First-principles data

The etch step HCl(g) → Cl (on 2 Hf) + H (on 1 O) (HCl splitting its H-Cl bond, starting over Hf and O) on uncovered monoclinic HfO$_2$ (001) (cell area 1.06 nm²) was studied in r²SCAN+rVV10 (remark: the surface is metastable, as it has a lower form), where its ΔE$_{ZPE}$ for the reaction, from isolated reactants to product equals 0.14 eV.
A Zn atom (bonded to 5 O; 2.94 Å from the defect) at interstitial H (charge -1; as H on metal; nearest metals Ga at 1.8 Å, In at 1.8 Å, Zn at 2.9 Å, In at 3.0 Å and In at 3.3 Å) in amorphous In-Ga-Zn oxide (In:Ga:Zn = 3:1:2) was studied in HSE06 on r²SCAN geometries (remark: such values missed their lab check; a learned potential made the glass; usually not the lowest form at this charge; the sign means little, as η is near 1), where its ⁶⁷Zn NQCC (C_Q) equals 19.5 MHz.
Within optB88-vdW//r²SCAN+rVV10, the reaction Mo(CO)6 → Mo(CO)5* + CO* at a full inhibitor layer of 3-hexyne (bound by hexyne → C6H9* + ½ H2; 3.4 per nm²) on bare (110) face of tungsten (supercell area of 1.48 nm²) (remark: not checked against measurements; other bonds change too) is found to have a reaction energy from the separated reactants to the adsorbed products of 0.77 eV.
the reaction Ru(dmbd)(CO)3* → Ru(dmbd)(CO)2* + CO* on Ru(0001) precovered with 7.5 H per nm² (1.59 nm² cell, dmbd: 2,3-dimethylbutadiene) was studied in harmonic transition-state theory on r²SCAN+rVV10//rev-vdW-DF2 (remark: the same calculation in rev-vdW-DF2 missed its lab check on clean surfaces' barriers; a ligand is bound by another atom than usual; may be too fast, as any rise to the separated fragments isn't counted), where its decadic logarithm of the forward rate coefficient in s⁻¹ at 200 °C equals 10.5, its decadic logarithm of the forward rate coefficient in s⁻¹ at 300 °C equals 11.1 and its decadic logarithm of the forward rate coefficient in s⁻¹ at 400 °C equals 11.5.
An F atom (in F5Mo; bonded to Mo) of the adsorbed product of the step MoF6 → MoF5* + F* on adsorbate-free Co (0001) facet (at a coverage of 1.19/nm²) was studied in RPBE ΔSCF on r²SCAN+rVV10 geometries (remark: not checked against measurements; the product may have lower forms), where its F 1s BE shift (after adding the work function of the surface without adsorbates, reference: F attached to Mo in MoF$_6$ vapor) equals -4.80 eV.
The reaction Y* + F* + H2(g) → YH* + HF(g) at a top Y atom (originally bonded to 8 F) on YF3(010) (1.66 nm² cell) was studied in HSE06-D3(BJ)//r²SCAN+rVV10 (remark: not checked against measurements), where its ligand-uptake reaction energy equals 2.26 eV.
tetragonal (P42/nmc) HfO$_2$:Al with Al at a cation-site fraction of 12.5% and compensating V_O at an O-site fraction of 3.12% (epitaxially strained to the (001) plane of the polar phase at 0% biaxial strain, in its own lowest-energy orientation, single Hf$_{28}$Al$_4$O$_{62}$ SQS) was studied in DFT (r2SCAN) (remark: not checked against measurements; the tetragonal cell is distorted, and is tetragonal only on average), where its smallest pseudocubic lattice constant equals 4.982 angstrom, its intermediate pseudo-cubic cell parameter equals 5.032 angstrom and its length of the longest pseudocubic cell edge equals 5.278 angstrom.
Within harmonic transition-state theory on optB88-vdW//rev-vdW-DF2, the reaction CO* → C* + O* on Al/Ni-terminated NiAl(110) precovered with 8.5 CO per nm² (A = 0.94 nm²) (remark: the same calculation in rev-vdW-DF2 missed its lab check on clean surfaces' barriers; the surface itself rearranges; the barrier may be too high, as the path starts above the reactants' lowest state; the saddle has no imaginary mode on a rigid slab; the saddle is mainly another motion than the bond's breaking) is found to have a base-10 logarithm of the per-site reverse rate constant in s⁻¹ at 300 °C and unit coverages of -4.5.
Within DD-r²SCAN, a missing oxygen atom in hexagonal lanthanum oxide (No. 164) (ground-state configuration in each charge state) (remark: not checked against measurements) is found to have an Ω$_{rel}$ at q = 0 of 7.2 Å3, a dE_f/dε for biaxial strain in the (001) plane, tension positive, q = 0 of -54 meV/% and a formation energy change per unit tensile strain under [100] uniaxial stress, defect charge 0 of -10 meV/%.
CHCCHCHCC* → CHCCH* + CHCC* over the Si-terminated (011) facet of IrSi (b < a < c) was studied in optB88-vdW//rev-vdW-DF2 (remark: not checked against measurements), where its ΔE$_r$ (each adsorbed species calculated separately) equals 0.91 eV.
Within ωB97M-V/C-PCM//B3LYP-D4, the aqueous cleavage of the Si-N bond of Si(NHSiH3)3-NH2 (a cluster model of silicon nitride) by HCl (3 further explicit waters, etchant at 1 mol/L, its parts already together, associative path) (remark: this method missed its lab check; the change with temperature is unreliable; ωB97M-V's Si-N barriers are far below those from measured etch rates) is found to have a log10 of the per-bond transition state theory rate in s⁻¹ at 80 °C with 1 M preformed etchant complex of 3.2.
Within rev-vdW-DF2, the surface reaction Ta(CH$_3$O)$_2$_ads + H_ads → Ta(CH$_3$O)_ads + CH$_3$OH_ads on Si-terminated TaSi$_2$(10$\bar{1}$2) (remark: this method missed its lab check; a lower path, on which other bonds change too, may exist) is found to have an E$_{TS}$ − E$_{IS}$, with the reactants adsorbed separately as the initial state of 1.72 eV.
COH_ad on N-term. ε-TaN(10$\bar{1}$1) was studied in rev-vdW-DF2, where its minimum adsorbate–surface C–Ta distance equals 2.23 angstrom, its carbon–oxygen bond length in the adsorbate equals 1.38 angstrom and its oxygen–hydrogen bond length in the adsorbate equals 0.98 angstrom.
the gas-phase dissociative electron attachment e⁻ + TaCl(OMe) → Ta(OMe)⁻ + Cl was studied in CCSD(T)//ωB97X-D3(BJ) (remark: not checked against measurements; a ground state's spin is unsure), where its thermodynamic threshold energy at 0 K equals 4.98 eV.
Within LC-ωPBE-D3(BJ)/SMD//B3LYP-D4, the aqueous oxidation of the Si-Si bond of Si(SiH3)2(OH)-SiH3 (a cluster model of silicon) by H2O2 with F⁻ (stepwise oxidation by 1 molar preassociated etchant with 3 added explicit waters) (remark: this method missed its lab check; the change with temperature is unreliable) is found to have a log10 of the per-bond transition state theory rate in s⁻¹ at 80 °C with 1 M preformed etchant complex of -3.2.
A Zn atom (with a share of the trapped electrons; neighbours O at 1.94 and 2.10 Å; nearest metal Zn at 2.59 Å; 2.65 Å from the defect) at interstitial H (charge -1; as a hydroxyl; nearest metals Zn at 2.5 Å, Zn at 2.6 Å, In at 2.7 Å, In at 2.9 Å and Zn at 2.9 Å) in non-crystalline In–Ga–Zn oxide with [In]:[Ga]:[Zn] = 2:1:3 was studied in HSE06 ΔSCF on r²SCAN geometries (remark: not checked against measurements; a learned potential made the glass; it may ionize in a larger cell; metals trap two of the electrons, and in HSE06 such forms are almost never as stable as charge +1; without the cell's charged background, about 0.2 eV higher per unit of positive charge), where its E$_B$(Zn 2p) − ⟨E$_B$(Zn 2p, defect-free film)⟩ equals -0.27 eV.
Within PBEsol at r²SCAN's lattice, the hydrogen–fluorine complex ($\mathrm{H_{i}}$–$\mathrm{F_{O}}$) in hafnium silicate (No. 141) (charge 0, C1 symmetry, local vibrational mode: the 3rd highest of 4, mostly of atoms other than the defect's H and F, in a phonon gap) (remark: its lab check passed, but had no case like this) is found to have a harmonic wavenumber for a supercell of 96 lattice sites with single-k-point sampling of 813 cm⁻¹.
Within DFT (r2SCAN), molybdenum at the coincidence-lattice interface of rhodium (111) with the titanium-terminated (111) face of TiN (one solute atom per 1.00 nm², with TiN strained -0.4% and -0.4% to fit a 16:13 surface-cell match at 13.9° rotation) (remark: this method missed its lab check; an idealized interface, with no sites tried inside the TiN; the conductor would break within itself first) is found to have a Rice-Wang embrittlement energy per solute atom, signed negative for embrittlers and positive for cohesion enhancers, solute ending up on the Rh fracture surface of -0.54 eV and a solute-induced change in work of separation, with the solute on the Rh side after fracture of -0.09 J/m².
Within RPBE//rev-vdW-DF2, a (101)-oriented surface of hafnium monosilicide (No. 62) (outer planes as cut: Si/Si/HfSi/Hf at depths of 0.0/0.8/1.2/2.3 Å, axes: 6.9 × 3.8 × 5.2 Å) (remark: not checked against measurements) is found to have a surface energy per unit area (at mid-range chemical potentials) of 1.79 J/m².
the gas-phase ion-pair formation e⁻ + Al(nPr)Cl2 → AlCl2⁻ + nPr⁺ (rearranged) + e⁻ was studied in ωB97M-V//ωB97X-D3(BJ) (remark: not checked against measurements), where its thermodynamic threshold energy at 0 K equals 8.12 eV.
The reaction O-H* + O-Si(SiCl3)Cl2* → (O)2Si(SiCl3)Cl* + HCl (later ligand exchange; following O-H* + Si2Cl6 → O-Si(SiCl3)Cl2* + HCl; the grafted Si is bonded to one O of the surface; SiCl3 = trichlorosilyl) on OH-covered a-InGaZnO$_4$ with 6.9 OH nm⁻² (surface supercell of 1.16 nm²) was studied in transition-state theory on RPBE//r²SCAN+rVV10 (remark: r2SCAN+rVV10 missed its lab check on barriers; may be largely strain; one patch of a glass that a learned potential made), where its decadic logarithm of the kinetic constant for passing over the barrier, k in s⁻¹, at 100 °C equals 5.0, its decadic logarithm of the kinetic constant for passing over the barrier, k in s⁻¹, at 200 °C equals 6.6, its decadic logarithm of the kinetic constant for passing over the barrier, k in s⁻¹, at 300 °C equals 7.6 and its decadic logarithm of the kinetic constant for passing over the barrier, k in s⁻¹, at 400 °C equals 8.4.
the loss of F⁻ from WHF$_5$ on gas-phase electron attachment to leave neutral WHF$_4$ was studied in r²SCAN-D4//ωB97X-D3(BJ) (remark: not checked against measurements), where its thermodynamic threshold energy at 0 K equals 1.40 eV.
CCHC adsorbed on Rh(111) with an C precoverage of 4.0 nm⁻² (A = 1.01 nm²) was studied in r²SCAN+rVV10//rev-vdW-DF2 (remark: the same calculation in rev-vdW-DF2 missed its lab check on clean surfaces; the layer rearranges into a higher form than its reference, and a lower one may exist; the slab's lower magnetic state isn't used), where its ΔE$_f$ [CH$_4$(g)/H$_2$(g) reference] equals 4.78 eV and its adsorption energy difference from the bare surface (positive if weaker) equals 0.63 eV.
Within DFT (PBEsol), Pd$_5$ZnP (No. 123) (relaxed using the r2SCAN functional) is found to have a ρ₀λ product along a (constant mean free path approximation) of 16.7 ×10⁻¹⁶ Ω m², a ρ₀λ product along c (constant mean free path approximation) of 11.9 ×10⁻¹⁶ Ω m² and a ρλ product (constant mean free path, from the direction-averaged conductivity) of 14.7 ×10⁻¹⁶ Ω m².
A silicon self-interstitial in α-quartz silica (No. 154) (total magnetic moment 0 μB for q = +2 and 1 μB for q = +1, metastable configuration at q = +1) was studied in DFT (r2SCAN), where its generalized coordinate change ΔQ, charge states +2/+1 equals 8.16 amu^½ Å and its ΔR$_{max}$ between charge states +2 and +1 equals 0.81 angstrom.
Within hybrid DFT (HSE06), a copper dopant on a zinc site in cubic zinc sulfide (ground-state configuration in each charge state) (remark: not checked against measurements) is found to have an isotropic elastic dipole in charge state -1 with the Fermi level at the VBM (positive for lattice expansion) of -1.9 eV.
Within r²SCAN-D4//ωB97X-D3(BJ), the gas-phase oxidative addition Rh(acac)(cod) + NH3 → RhH(acac)(NH2)(cod) (acac: acetylacetonate, cod: 1,5-cyclooctadiene) (remark: the same calculation in ωB97M-V missed its lab check on activation energies) is found to have an activation enthalpy at 298 K relative to the separated reactants on the singlet surface of 138.6 kJ mol⁻¹.
Within PBE0-D3(BJ)//ωB97X-D3(BJ), neutral loss of PF$_3$ on electron ionization of gaseous RhH(PF$_3$)$_4$ (products: RhH(PF$_3$)$_3$⁺ + PF$_3$ + 2 e⁻) (remark: not checked against measurements) is found to have a thermodynamic threshold energy at 0 K of 9.71 eV.
Bis(acetylacetonato)dioxomolybdenum adsorbed on a full inhibitor layer of butanethiol (bound by BuSH → C4H9S* + ½ H2; 5.9 per nm²) on bare Mo(110) (1.54 nm² cell) was studied in rev-vdW-DF2//r²SCAN+rVV10 (remark: not checked against measurements), where its molecular ΔE$_{ads}$ (negative for binding) equals -0.69 eV.
Within transition-state theory on optB88-vdW//r²SCAN+rVV10, the reaction EtI → I* + C2H5* (EtI = iodoethane) on bare (111) face of copper (0.88 nm² periodic slab, gas held at 10 Pa) (remark: r2SCAN+rVV10 missed its lab check on sticking probabilities; the product can fall back, so it assumes a further step that takes 1 s) is found to have a log10(r$_{net}$ / s⁻¹) per site at 150 °C, competing reactions neglected of 2.8, a log10(r$_{net}$ / s⁻¹) per site at 250 °C, competing reactions neglected of -0.1, a log10(r$_{net}$ / s⁻¹) per site at 350 °C, competing reactions neglected of -2.0 and a log10(r$_{net}$ / s⁻¹) per site at 450 °C, competing reactions neglected of -3.4.
Within PBEsol (partly with r²SCAN force constants) + T-matrix and Boltzmann transport, a tellurium dopant on an arsenic site in gallium arsenide (q = +1, defect density 1×10²⁰ cm⁻³, RTA at 300 K, without phonon-carrier scattering) (remark: the same calculation in r2SCAN missed its lab check on dopants that give free carriers; the defect's scattering is probably a little low) is found to have an upper cutoff frequency for 50% of the cumulative phonon thermal conductivity of 1.4 THz and a phonon mean free path ℓ at which the normalised accumulated κ is 50% of 220 nm.
An O atom (bonded to 1 Ga and 2 Zn; 3.63 Å from the defect) at interstitial H (charge -1; as a hydroxyl; nearest metals Zn at 2.5 Å, Zn at 2.6 Å, In at 2.7 Å, In at 2.8 Å and Zn at 2.9 Å) in non-crystalline In–Ga–Zn oxide with [In]:[Ga]:[Zn] = 1:1:4 was studied in DFT (r2SCAN) (remark: such values missed their lab check; a learned potential made the glass; it may ionize in a larger cell; metals trap two of the electrons, and in HSE06 such forms are almost never as stable as charge +1), where its C_Q (e²qQ/h) of ¹⁷O equals 3.58 MHz and its electric-field-gradient (EFG) asymmetry η equals 0.64.